Computed values

Formula & Space group & Case & Functional & Remark & Result \\
\hline
sinoite (N$_{2}$OSi$_{2}$) & - & Ge-for-Si substitution (Ge$_\text{Si}$), net spin moment: 1 μB for charge -1, 0 μB for charge -2 & hybrid DFT (HSE06) & one charge is never the lowest (negative U); it has rearranged away from the named sites; the same atoms are lower as another defect; one vibration describes it poorly; such values missed their lab check & Huang–Rhys factor on the q = -1 potential energy surface, starting from the q = -2 structure 65; 1D effective phonon energy ħΩ, charge -1, -1/-2 CCD 32 meV; Huang–Rhys factor on the q = -2 potential energy surface, starting from the q = -1 structure 71; 1D effective phonon energy ħΩ, charge -2, -1/-2 CCD 25 meV; emission linewidth at 0 K for hole capture by the -2 charge state 0.50 eV \\
alpha-quartz O$_{2}$Si & - & vacancy–P defect pair (Vac$_\text{Si}$–P$_\text{Si}$), μ$_{tot}$(q = 0) = 1 μB, μ$_{tot}$(q = -1) = 0 μB, q = 0 in a metastable atomic configuration & DFT (r2SCAN) & one vibration describes it poorly; such values missed their lab check & Huang–Rhys factor on the q = 0 potential energy surface, starting from the q = -1 structure 37; 1D effective phonon energy ħΩ, charge 0, 0/-1 CCD 21 meV; Huang–Rhys factor on the q = -1 potential energy surface, starting from the q = 0 structure 44; 1D effective phonon energy ħΩ, charge -1, 0/-1 CCD 36 meV; PL FWHM (0 K, electron capture, initial charge 0) 0.53 eV \\
β-Ga$_{2}$O$_{3}$ & C2/m, no. 12 & Re-for-Ga substitution (Re$_\text{Ga}$), on Ga bonded to 4 O at 1.84 Å on average, magnetization 0 μB per cell at charge +4 and 1 μB per cell at charge +3, not the lowest-energy form at charge +3 & HISS & one vibration describes it poorly; such values missed their lab check & Huang–Rhys factor on the q = +4 potential energy surface, starting from the q = +3 structure 55; 1D effective phonon energy ħΩ, charge +4, +4/+3 CCD 23 meV; Huang–Rhys factor on the q = +3 potential energy surface, starting from the q = +4 structure 86; 1D effective phonon energy ħΩ, charge +3, +4/+3 CCD 17 meV; PL FWHM (0 K, electron capture, initial charge +4) 0.41 eV \\
zircon-type HfO$_{4}$Si & - & N-for-O substitution (N$_\text{O}$), net spin moment: 1 μB for charge +4, 2 μB for charge +3 & DFT (r2SCAN) & it has rearranged away from the named sites; the same atoms are lower as another defect; one charge is never the lowest (negative U); the spin is unsure; one vibration describes it poorly; from an extrapolated curve; such values missed their lab check & Huang–Rhys factor on the q = +4 potential energy surface, starting from the q = +3 structure 57 \\
monoclinic HfO$_{2}$ & - & Lu–In defect pair (Lu$_\text{Hf}$–In$_\text{Hf}$), net spin moment: 0 μB for charge 0, 1 μB for charge -1 & HISS & one charge is never the lowest (negative U); one vibration describes it poorly; from an extrapolated curve; such values missed their lab check & Huang–Rhys factor on the q = 0 potential energy surface, starting from the q = -1 structure 42 \\
diamond cubic Si & - & O–Zn defect pair (O$_\text{i}$–Zn$_\text{Si}$), net spin moment: 1 μB for charge -1, 0 μB for charge -2 & DFT (r2SCAN) & the pair isn't bound at some charges; one vibration describes it poorly; such values missed their lab check & Huang–Rhys factor on the q = -1 potential energy surface, starting from the q = -2 structure 13; 1D effective phonon energy ħΩ, charge -1, -1/-2 CCD 21 meV; Huang–Rhys factor on the q = -2 potential energy surface, starting from the q = -1 structure 11; 1D effective phonon energy ħΩ, charge -2, -1/-2 CCD 24 meV; emission linewidth at 0 K for hole capture by the -2 charge state 0.08 eV \\
m-O$_{2}$Zr & - & Cl-for-O substitution (Cl$_\text{O}$), on O bonded to 3 Zr at 2.09 Å on average, magnetization 0 μB per cell at charge +3 and 1 μB per cell at charge +2, not the lowest-energy form at charge +2 & DFT (r2SCAN) & it has rearranged away from the named sites; the same atoms are lower as another defect; one charge is never the lowest (negative U); one vibration describes it poorly; one charge would lose its carrier to a band; from an extrapolated curve; such values missed their lab check & Huang–Rhys factor on the q = +3 potential energy surface, starting from the q = +2 structure 50 \\
alpha-Al$_{2}$O$_{3}$ & R$\bar{3}$c, no. 167 & Ni at an interstitial site (Ni$_\text{i}$), net spin moment: 1 μB for charge +1, 0 μB for charge 0 & DD-r2SCAN & one vibration describes it poorly; such values missed their lab check & Huang–Rhys factor on the q = +1 potential energy surface, starting from the q = 0 structure 75; 1D effective phonon energy ħΩ, charge +1, +1/0 CCD 30 meV; Huang–Rhys factor on the q = 0 potential energy surface, starting from the q = +1 structure 58; 1D effective phonon energy ħΩ, charge 0, +1/0 CCD 30 meV; emission linewidth at 0 K for hole capture by the 0 charge state 0.58 eV \\
α-quartz GeO2 & P3121 & vacancy of Ge, net spin 0 μB at charge 0 and 1 μB at charge -1, in a metastable form at charge 0 & DFT (r2SCAN) & a lower electronic state was found; it has rearranged away from the named sites; one charge is never the lowest (negative U); one vibration describes it poorly; from an extrapolated curve; such values missed their lab check & Huang–Rhys factor on the q = -1 potential energy surface, starting from the q = 0 structure 63 \\
wurtzite ZnO & P63mc & Cu on Zn's site next to a vacancy of O, net spin 0 μB at charge +1 and 1 μB at charge 0 & DFT (r2SCAN) & one charge is never the lowest (negative U); one vibration describes it poorly; such values missed their lab check & Huang–Rhys factor on the q = +1 potential energy surface, starting from the q = 0 structure 98; 1D effective phonon energy ħΩ, charge +1, +1/0 CCD 11 meV; 1D effective phonon energy ħΩ, charge 0, +1/0 CCD 16 meV \\
beta-Si3N4 & P63/m & Ti on Si's site next to interstitial H, net spin 1 μB at charge 0 and 0 μB at charge -1, in a metastable form at charge 0 & DD-r2SCAN & a lower electronic state was found; one vibration describes it poorly; such values missed their lab check & Huang–Rhys factor on the q = 0 potential energy surface, starting from the q = -1 structure 13; 1D effective phonon energy ħΩ, charge 0, 0/-1 CCD 154 meV; Huang–Rhys factor on the q = -1 potential energy surface, starting from the q = 0 structure 53; 1D effective phonon energy ħΩ, charge -1, 0/-1 CCD 77 meV \\
bromellite (BeO) & - & vacant O site (Vac$_\text{O}$), net spin moment: 0 μB for charge -2, 1 μB for charge -3 & DFT (r2SCAN) & a lower electronic state was found; one charge is never the lowest (negative U); one vibration describes it poorly; such values missed their lab check & Huang–Rhys factor on the q = -2 potential energy surface, starting from the q = -3 structure 27; 1D effective phonon energy ħΩ, charge -2, -2/-3 CCD 77 meV; Huang–Rhys factor on the q = -3 potential energy surface, starting from the q = -2 structure 22; 1D effective phonon energy ħΩ, charge -3, -2/-3 CCD 52 meV; emission linewidth at 0 K for hole capture by the -3 charge state 0.70 eV \\